DFT results

Nb₂AsP (space group Cm) by PET-MAD-S 1.6 (machine-learned potential) -> shear modulus (Hill average) 94.66 GPa, Young's modulus (Hill average) 237.9 GPa, Poisson's ratio (Hill average) 0.257